Simulation summary

rev-vdW-DF2//r²SCAN+rVV10 gives the reaction C4H12NSi* + H2O → C4H13NOSi + H* at a full inhibitor layer of bis(dimethylamino)dimethylsilane (bound by SiMe2(NMe2)2 + H* → SiC4H12N* + C2H7N; 0.7 per nm²) on methylated amorphous SiO2 (a model of SiOCH), with 2.8 Si-CH3 and 1.4 OH per nm² (1.45 nm² cell) (remark: r2SCAN+rVV10 missed its lab check on layers' densities and losses; one patch of a glass that a learned potential made; the slab may have a lower form) a surface reaction barrier starting from the adsorbed state of 1.49 eV, an energy of the transition state with respect to the separated reactants of 1.21 eV, a reaction energy to the adsorbed products, relative to the separated reactants of -0.23 eV, a reaction energy including product desorption, relative to the separated reactants of 0.58 eV and a byproduct desorption energy, E_des of 0.81 eV.